| formula | symmetry | case | theory | remark | result | lab value |
|---|---|---|---|---|---|---|
| HfSnGeSiO8 | I-4 | 1 + 1 superlattice | RPBE | - | electron effective mass 0.38 m_e | - |
| In2PAs | P-4m2 | - | PBEsol | - | elastic constant C44 37.95 GPa; Poisson's ratio (Hill average) 0.295; Vickers hardness (empirical estimate) 4.320 GPa; longitudinal speed of sound in a polycrystal 4.350 km/s; transverse speed of sound in a polycrystal 2.344 km/s; elastic Debye temperature 260.5 K | - |
| WMoN2 | P63/mmc | - | MACE-MPA-0 (machine-learned potential) | - | formation energy -0.34 eV/atom | - |
| SnPbZrRuO6 | R3m | 1 + 1 superlattice | PBE | - | density 7.389 g/cm³; mean distance to the nearest neighbour 2.096 Å; lattice constant a 5.756 Å; lattice constant c 14.43 Å; mean distance from Pb to its 3 nearest neighbours 2.602 Å; mean distance from Sn to its 3 nearest neighbours 2.320 Å | - |
| WSeTe | - | sheet | LDA | doubtful: it includes the strain energy of another functional's geometry | formation energy -0.23 eV/atom | - |
| orthorhombic NaTaO₃ (sodium tantalum oxide) | Amm2 | - | HSE06@PBE | - | calculated band gap 4.15 eV | NaTaO3 (perovskite, Pnma): band gap = 4.0 eV (powder, solid-state synthesis at 850 °C) |
| LaYGe4 | P6/mmm | 2 + 2 superlattice | PET-OMat-S (machine-learned potential) | - | volume 23.1 Å³/atom | - |
| trigonal ZrTiSe₄ (zirconium titanium selenide) | P-3m1 | - | r²SCAN+rVV10 | - | density of states within about 0.4 eV of the Fermi level 0.191 states/eV per atom | - |
| ScSbTe₃ | - | sheet, two layers, turned 180°, Te over a deeper Te | PET-MAD-S 1.6+D3(BJ) (machine-learned potential) | - | binding energy of the two layers 0.388 J/m² | - |
| trigonal intermetallic Fe₂Co₂NiPd | P3m1 | 2 + 2 superlattice | EAM (force field) | - | volume 12.0 Å³/atom | - |
| ZrSSe | - | sheet, two layers, parallel, Se over Se | r2SCAN | doubtful | electron affinity 5.18 eV | - |
| tetragonal AlInB₂Sb₄ | P-4m2 | 1 + 1 superlattice | PBE | - | density 5.356 g/cm³; mean distance to the nearest neighbour 2.469 Å; lattice constant a 4.068 Å; lattice constant c 12.18 Å; mean distance from In to its 4 nearest neighbours 2.785 Å; mean distance from Al to its 4 nearest neighbours 2.641 Å | - |
| rhombohedral Sn₂ZrRuO₆ (tin zirconium ruthenium oxide) | R3m | - | MACE-MPA-0 (machine-learned potential) | - | elastic constant C11 171.3 GPa; elastic constant C12 107.9 GPa; elastic constant C13 80.23 GPa; elastic constant C33 163.3 GPa; elastic constant C44 -195.1 GPa; highest zone-centre vibration of the computed cell 726.5 cm⁻¹ | - |
| TiSnSi2Ge4 | P-42m | 1 + 1 superlattice | PBE | - | bulk modulus 59 GPa | - |
| monoclinic TiTa₂VC₂ (titanium tantalum vanadium carbide) | Pm | - | PET-MAD-S 1.6 (machine-learned potential) | - | shear modulus (Hill average) 110.7 GPa; Young's modulus (Hill average) 282.3 GPa; Poisson's ratio (Hill average) 0.276; longitudinal speed of sound in a polycrystal 5.853 km/s; transverse speed of sound in a polycrystal 3.257 km/s; elastic Debye temperature 460.9 K | - |
| trigonal NaBiTe₂ (sodium bismuth telluride) | P3m1 | - | HSE06 | - | calculated band gap 1.38 eV | - |
| alpha-cristobalite GaPO₄ | - | - | LDA | - | electron effective mass 0.51 m_e | - |
| monoclinic YBiO₂Cl₂ | P2₁/m | 2 + 2 superlattice | LDA | - | electron effective mass 0.77 m_e | - |
| SnS₂ (tin sulfide) | - | sheet, two layers, parallel, S over S | LDA | - | ionization potential 6.90 eV | - |
| ScSbSeTe₂ | - | sheet, two layers, parallel, Se over Sc | PBE+D3(BJ) | - | calculated band gap 0.36 eV | - |
| HfZr2MoC2N2 | Pm | 2 + 2 superlattice | PBEsol | - | volume 12.1 Å³/atom | - |
| tetragonal Hf₂CN | P4/nmm | 4 + 4 superlattice | PBE | - | volume 12.1 Å³/atom | - |
| CdB | P63/mmc | - | PET-OMat-S (machine-learned potential) | - | volume 15.9 Å³/atom | - |
| rhombohedral PbCdSeS | R3m | - | r2SCAN | - | density 7.240 g/cm³; mean distance to the nearest neighbour 2.848 Å; lattice constant a 4.114 Å; lattice constant c 20.21 Å; mean distance from S to its 6 nearest neighbours 2.879 Å | - |
| hexagonal Ta₂NbC₃ (tantalum niobium carbide) | P-62m | - | r²SCAN+rVV10 | - | density of states within about 0.4 eV of the Fermi level 0.708 states/eV per atom | - |
| trigonal Ni₂SeS | P-3m1 | 2 + 2 superlattice | PET-OMat-S (machine-learned potential) | - | shear modulus (Hill average) 14.94 GPa; Young's modulus (Hill average) 43.00 GPa; Poisson's ratio (Hill average) 0.439; longitudinal speed of sound in a polycrystal 4.582 km/s; transverse speed of sound in a polycrystal 1.506 km/s; elastic Debye temperature 209.8 K | - |
| InGaSeTe | - | sheet, two layers, turned 180°, Te over Se | PBE | - | calculated smallest direct gap 1.219 eV | - |
| Ruddlesden–Popper Li₂SrNb₂O₇ | I4/mmm | - | PBEsol | - | formation energy -2.79 eV/atom | - |
| monoclinic MgCdO₂ (magnesium cadmium oxide) | Cm | - | MACE-MPA-0 (machine-learned potential) | - | elastic Debye temperature 333.6 K | - |
| Ti2TaVMo2 | Imm2 | 1 + 1 superlattice | PBE | - | density of states within about 0.4 eV of the Fermi level 0.876 states/eV per atom | - |
| gamma TiAl | - | 1 + 1 superlattice | PBE | - | resistivity times mean free path, ρλ (along c) 10.25 10⁻¹⁶ Ω m² | - |
| Sb₂SeTe₂ | - | sheet, two layers, turned 180°, Se over a deeper Te | LDA | doubtful | ionization potential 4.47 eV | - |